Calculated properties

At the DFT-HSE06 level, the Sc(Al)-Va(Al) associate in w-aluminium nitride (charge -1, spin 1, about Cs symmetry, nucleus: N with 4 Al at 1.89 to 1.90 Å, 2.91 Å from the atom with the most spin, mean of 2 alike) shows a ¹⁴N isotropic hyperfine coupling constant of 1.77 MHz, a dipolar hyperfine coupling T of ¹⁴N (A∥ = A_iso + 2T) of 0.92 MHz, a CQ(¹⁴N) of -0.04 MHz, a Voronoi spin population of the atom of 0.030 electrons, a s-orbital spin population in the atom's PAW sphere of 0.002 electrons and a l = 1 component of the spin population in the atom's PAW sphere of 0.022 electrons.
At the PBEsol on HSE06 geometries level, C on N's site next to a vacancy of B in BN [F-43m] (charge -1, spin 1/2, about Cs symmetry, nucleus: N with 3 B at 1.48 to 1.50 Å, 2.76 Å from the atom with the most spin) shows a ¹⁴N isotropic hyperfine coupling constant of -8.09 MHz, a dipolar hyperfine coupling T of ¹⁴N (A∥ = A_iso + 2T) of -2.55 MHz, a CQ(¹⁴N) of -1.96 MHz and a Voronoi spin population of the atom of -0.041 electrons.